Calculated properties

reaction Hf(N(CH3)2)(NH3)(Cp)* → Hf(N(CH3)2)(Cp)* + NH3* on Hf/N-terminated HfN(100) | rev-vdW-DF2 | Hf-N separation at the saddle point for the dissociating bond: 2.46 Å | magnitude of the TS imaginary frequency with the slab atoms held fixed: 83 1/cm | net adsorbate charge at the transition state from Bader analysis: -0.12 e | zero-point energy correction to the forward activation energy: 0.01 eV